DFT results

1. Ca3V on a hafnium oxide substrate: r2SCAN with HSE06 band edges (remark: a learned potential made the glass; doubtful) p-SBH 4.64 eV